Simulation summary

## Ga<sub>2</sub>Ni<sub>3</sub>Tm(30-31) surface in P6/mmm, No. 191
DFT (r2SCAN) results
remark: on (30−31), S nearest to Ni and Tm, H to Ni
activation barrier E<sub>a</sub> for H<sub>2</sub>S(ads) dissociation calculated with the r2SCAN functional: 0.07 eV
DFT-r2SCAN transition-state energy for bond cleavage in H<sub>2</sub>S: -0.87 eV

## B<sub>2</sub>Ni<sub>3</sub>Zn(001) surface in C2/m, No. 12
DFT (r2SCAN) results
remark: on (001), S next to Zn, H to Ni
activation barrier E<sub>a</sub> for H<sub>2</sub>S(ads) dissociation calculated with the r2SCAN functional: 0.23 eV
r2SCAN final-state (FS) energy of H<sub>2</sub>S split into neighbouring adsorbates: -2.00 eV
DFT-r2SCAN transition-state energy for bond cleavage in H<sub>2</sub>S: -0.257 eV

## GaPt<sub>2</sub>Si<sub>2</sub>(0001) surface in P6<sub>3</sub>/mmc, No. 194
DFT (r2SCAN) results
remark: on (0001), S nearest to Si, H to Pt
activation barrier E<sub>a</sub> for H<sub>2</sub>S(ads) dissociation calculated with the r2SCAN functional: 0.22 eV
DFT-r2SCAN transition-state energy for bond cleavage in H<sub>2</sub>S: -0.041 eV

## Pt<sub>2</sub>Si(101) surface in I4/mmm, No. 139
DFT (r2SCAN) results
remark: on (101), next to Pt
activation barrier E<sub>a</sub> for H<sub>2</sub>S(ads) dissociation calculated with the r2SCAN functional: 0.63 eV
r2SCAN final-state (FS) energy of H<sub>2</sub>S split into neighbouring adsorbates: -0.50 eV
DFT-r2SCAN transition-state energy for bond cleavage in H<sub>2</sub>S: -0.025 eV

## B<sub>4</sub>CeNi(111) surface in I4/mmm, No. 139
DFT (r2SCAN) results
remark: on (111), S next to Ce and Ni, H to Ni
activation barrier E<sub>a</sub> for H<sub>2</sub>S(ads) dissociation calculated with the r2SCAN functional: 0.15 eV
DFT-r2SCAN transition-state energy for bond cleavage in H<sub>2</sub>S: -0.504 eV

## Ga<sub>3</sub>PtY<sub>2</sub>(20-1) surface in Cm, No. 8
DFT (r2SCAN) results
remark: on the first side of (20−1), S next to Y, H to Pt and Y
activation barrier E<sub>a</sub> for H<sub>2</sub>S(ads) dissociation calculated with the r2SCAN functional: 0.24 eV
DFT-r2SCAN transition-state energy for bond cleavage in H<sub>2</sub>S: -0.582 eV